DFT results

At the GGA-PBEsol level, BaCaMnO₄ in I4mm, #107 (+0.5% uniaxial deformation along [001]) shows a largest local magnetic moment (spin contribution) of 2.363 μB, a total energy per atom referenced to zero strain of 0.099 meV/atom and a σ_uniaxial (tensile > 0) of 0.477 GPa.
According to GGA-PBEsol, Ag₂CdGeS₃Se in Cm, #8 has a calculated Eg of 0.2 eV.
According to HSE, Sr₂LaFe₃O₉ in P-3m1, #164 (+1% (0001) biaxial strain) has a calculated Eg of 0.0 eV.
According to DD-RSH-CAM, H5NCl2 in Imm2 has a calculated Eg of 9.1 eV.
According to RPA@PBEsol, Co3Ni in P-6m2 (remark: doubtful: it includes the strain energy of another functional's geometry) has a heat of formation of 0.0 eV per atom.
At the PET-MAD-S 1.6 (machine-learned potential) level, Sr₄BiBr₅ in C2/m, #12 shows a mean atomic volume of 38 Å3/atom.
According to HSE12s, orthorhombic perovskite YScO₃ (-3% uniaxial deformation along [001]) has a strong-absorption edge at α = 10 × 10⁴ cm⁻¹ of 7.062 eV, a R at 589 nm of 10.80 %, a refractive index at a wavelength of 589 nm of 1.979, a 589 nm extinction coefficient of 0.000, a refractive index at a wavelength of 193 nm of 2.444 and a 193 nm extinction coefficient of 0.000.
At the r²SCAN level, ordered Hg₀.₇₅Mg₀.₂₅S₀.₅Se₀.₅ in Cmm2, #35 shows a θD from elastic constants of 167.3 K.
At the PBEsol+DMFT level, Ti2Se in P63/mmc (on the lattice of Hf2Se) shows a calculated Eg of 0.0 eV.
At the r2SCAN+D3(BJ) level, BiAsS in Pnma, #62 (remark: doubtful: it includes the strain energy of another functional's geometry) shows a heat of formation of -0.2 eV per atom.
At the MS-B86bl level, MnNiGa₂ in P4/mmm, #123 shows a net spin moment of 0.6 μB per atom.
At the rVV10 level, C₄H₉NS₃ in P2₁2₁2₁, #19 shows a hole effective mass mh* harmonically averaged over directions of 1.669 m_e.
According to r²SCAN, ordered In₀.₅Al₀.₅Se in I-42d, #122 (pressure: 0.5 GPa) has a mean atomic volume of 27 Å3/atom.
According to SevenNet-0 (machine-learned potential), Mg₂CoO₃ in Immm, #71 (remark: not the ground state) has a θD from elastic constants of 552.7 K.
At the r²SCAN level, TiSi3NbC5 in P3m1 shows a ρ_calc of 4.053 g/cm3, a mean nearest-neighbour distance of 1.930 Å, a unit-cell parameter a of 3.183 Å, a cell length c of 13.31 Å and an average Nb-site bond length (4 nearest neighbors) of 2.057 Å.
According to r²SCAN, Ag₃Au₃Sn₂ in R3m, #160 (same cell size and shape as Ag₃Cu₃Sn₂) has an electronic density of states near the Fermi level (within about 0.2 eV) of 0.232 states/eV per atom.
According to SevenNet-0 (machine-learned potential), CuScTe2 in I-42d (remark: without LO-TO splitting) has an ω_max(Γ) of 225 cm-1.
At the MACE-MPA-0 (machine-learned potential) level, HfTiAl in P6₃/mmc, #194 shows a heat of formation of -0.2 eV per atom.
According to HSE, Ca2Pt2In in C2/c (+1% biaxial strain in the (100) plane) has a mean atomic volume of 23 Å3/atom.
At the GGA-PBEsol level, CoPdGe₂Si₂ in R-3m, #166 (same cell size and shape as RuPdGe₂Si₂) shows an electronic density of states near the Fermi level (within about 0.2 eV) of 0.314 states/eV per atom.
At the r²SCAN level, SnGe3O8 in C2/m (+1% uniaxial strain along [100]) shows an average electron effective mass of 0.24 m_e.
According to GGA-PBEsol, BeCd₆Te₇ in R3, #146 (remark: without LO-TO splitting) has an ω_max(Γ) of 419 cm-1.
At the rVV10 level, C₆H₆Br₂N₂O in P-1, #2 shows a calculated Eg (direct) of 2.275 eV.
At the WC level, Fe2CrCSn in P4/mmm shows a net spin moment of 0.8 μB per atom.
At the optPBE-vdW level, CrBiTe₂ in R-3m, #166 shows a calculated Eg of 0.0 eV.
According to r²SCAN, Cd5Hg2Te7 in R3m has a heat of formation of -0.5 eV per atom.
According to HISS, PuGa₂ in P6/mmm, #191 has a net spin moment of 1.8 μB per atom.
According to HSE, MnFe₃B₄ in C2/c, #15 has an electronic density of states near the Fermi level (within about 0.4 eV) of 0.247 states/eV per atom, a spin polarisation in the vicinity of the Fermi level of -27.15 % and a largest local magnetic moment (spin contribution) of 2.793 μB.
According to r²SCAN, ZnSc₂Zr in P4/mmm, #123 has an electronic density of states near the Fermi level (within about 0.2 eV) of 0.979 states/eV per atom and an average band velocity magnitude at EF of 2.452 10⁵ m/s.
According to DFT-LDA, ThCr2Si2-type NpCo₂Si₂ (remark: not the ground state; doubtful: the run may have ended in a false, metastable or unconverged electronic or spin state) has an electronic density of states near the Fermi level (within about 0.2 eV) of 3.082 states/eV per atom, a spin polarisation in the vicinity of the Fermi level of 3.32 % and a largest local magnetic moment (spin contribution) of 0.116 μB.
At the HSE level, Y₂Co₅Sb₂ in P4/mmm, #123 shows an electronic density of states near the Fermi level (within about 0.2 eV) of 0.275 states/eV per atom, a spin polarisation in the vicinity of the Fermi level of 10.43 % and a largest local magnetic moment (spin contribution) of 2.165 μB.
According to r²SCAN, LiNbIrAl in F-43m, #216 has a Voigt-Reuss-Hill Poisson ratio ν_VRH of 0.266, a polycrystalline longitudinal sound velocity of 5.865 km s⁻¹, a transverse elastic wave velocity in the polycrystal of 3.312 km s⁻¹ and a θD from elastic constants of 449.9 K.